Compound & Case & Method & Remark & Result \\
\hline
nickel impurity at the CSL Σ9 (221)[1-10] symmetric tilt boundary in fcc copper & one solute atom per 0.77 nm² & RPBE & only its sign in r2SCAN was checked against measurements & Rice-Wang ΔW_sep per solute, most favorable free-surface site on either side of the fracture (< 0 embrittling) 0.03 eV \\
N in hcp Ru at the symmetric tilt grain boundary with boundary plane (11-24) and rotation axis [1-100] & one solute atom per 0.65 nm² & r2SCAN meta-GGA & only its sign was checked against measurements; the host has moments that may be an artifact & Rice-Wang ΔW_sep per solute, most favorable free-surface site on either side of the fracture (< 0 embrittling) -0.93 eV; change in ideal work of separation per area, solute in its most stable free-surface site on either side -0.23 J m-2 \\
sulfur at the Σ5 (210)[001] symmetric tilt grain boundary in bcc molybdenum & one solute atom per 0.89 nm² & RPBE & only its sign in r2SCAN was checked against measurements & solute-induced change in the work of separation per solute atom in the Rice-Wang model, solute staying where cleavage leaves it (negative = embrittling) -1.67 eV \\
interfacial Cl in the Rh(111)/Ta-TaN(0001) coincidence interface (Ta-terminated TaN, WC structure type) & one solute atom per 1.00 nm², matched at 16:13 surface cells, rotated by 13.9°, TaN strained by 1.5% and 1.5% & RPBE & the same calculation in r2SCAN missed its lab check; an idealized interface, with no sites tried inside the TaN; the conductor would break within itself first & Rice-Wang strengthening energy per solute atom (positive = strengthening, negative = embrittling), solute remaining on the Rh surface -4.11 eV \\